Simulation summary

| crystal | space group | system | method | γ_surf [J/m^2] |
|---|---|---|---|---|
| Sc6Bi5Te | C2/m | (131) surface, ending in Sc6Bi5Te over Sc6Bi5Te | r2SCAN+rVV10 | 0.63 |